Compound, Symmetry, Functional, Hill shear modulus [GPa], VRH-averaged elastic modulus E [GPa], Elastic stiffness coefficient c11 [GPa], Elastic stiffness coefficient c12 [GPa], Elastic stiffness coefficient c44 [GPa], Polycrystalline Poisson's ratio ν (Hill average)
CdSn3S4, "Pm-3m, No. 221", PET-OMat-S (machine-learned potential), 26.96, 69.96, 127.1, 22.93, 16.78, 0.298